First-principles data

Al$_2$MnRh [P4/mmm, no. 123] by r²SCAN => net magnetic moment μ 0.00 μB/atom
Cd$_2$Te$_3$Zn [C2, no. 5] by r2SCAN+rVV10 => net magnetic moment μ 0.00 μB/atom
CN$_3$Nb$_2$Ti$_2$ [R-3m, no. 166] by r²SCAN => net magnetic moment μ 0.00 μB/atom
HfSSi [P4/nmm, no. 129] by r²SCAN => net magnetic moment μ 0.00 μB/atom
Li$_{12}$Sb$_3$Sn [Pm-3m, no. 221] by r²SCAN => net magnetic moment μ 0.00 μB/atom
F$_4$FeITl$_2$ [P2$_1$/c, no. 14] by r²SCAN => net magnetic moment μ 0.00 μB/atom
MgS$_2$Zn [I-42d, no. 122] by r²SCAN => net magnetic moment μ 0.00 μB/atom
Ga$_2$Ge$_2$O$_8$Sr [P2$_1$/c, no. 14] by r²SCAN => net magnetic moment μ 0.00 μB/atom
MgP$_2$Zn$_2$ [P-3m1, no. 164] by r²SCAN => net magnetic moment μ 0.00 μB/atom
CaRa$_2$Sr [F-43m, no. 216] by GGA-PBEsol => net magnetic moment μ 0.00 μB/atom
palladium diselenide [P2$_1$/c, no. 14] by r2SCAN+rVV10 => net magnetic moment μ 0.00 μB/atom
N$_5$ScSiTh$_2$ [Imma, no. 74] by r²SCAN => net magnetic moment μ 0.00 μB/atom
FeMoV [I4mm, no. 107] by r²SCAN => net magnetic moment μ 0.00 μB/atom
NaLaIrH6 [F-43m] by r²SCAN => net magnetic moment μ 0.00 μB/atom
AlAuSe$_2$ [Cc, no. 9] by r²SCAN => net magnetic moment μ 0.00 μB/atom
GeO$_4$Ti [I-4, no. 82] by r²SCAN => net magnetic moment μ 0.00 μB/atom